## TiO₂ (P4₂/mnm), decohesion between adjacent (111) planes, rutile structure
DFT-r2SCAN results
remark: this method missed its lab check; may depend on the slab's thickness; the clean faces are a reconstruction, which may need heat to form; leaves out plastic flow and lattice trapping
mode I critical stress intensity factor from the Griffith criterion, minimized over crack-front directions: 0.89 MPa m^0.5
ideally brittle (Griffith) mode I toughness, maximised over crack front orientation: 0.99 MPa m^0.5

## CuZn (Pm3̄m), decohesion between adjacent (111) planes
DFT-r2SCAN results
remark: this method missed its lab check; may depend on the slab's thickness; leaves out plastic flow and lattice trapping
mode I critical stress intensity factor from the Griffith criterion, minimized over crack-front directions: 0.59 MPa m^0.5
ideally brittle (Griffith) mode I toughness, maximised over crack front orientation: 0.72 MPa m^0.5